{"formula": "Al8Mo3", "sg": "C2/m, monoclinic", "case": "Al excess of 0.2 at.%, monoclinic cell setting with β = 101°", "xc": "r²SCAN + dilute-defect thermodynamics", "remark": "this method missed its lab check on diffusion in compounds; a lower path may exist; uses lower magnetic states in which it wasn't relaxed", "effective activation energy at 300 °C of diffusion by the Mo vacancy, formation plus migration (along a) [eV]": 4.86, "effective activation energy at 300 °C of diffusion by the Al antisite-vacancy pair, formation plus migration (along a) [eV]": 5.66, "effective activation energy at 300 °C of diffusion by the divacancy, formation plus migration (along a) [eV]": 5.94}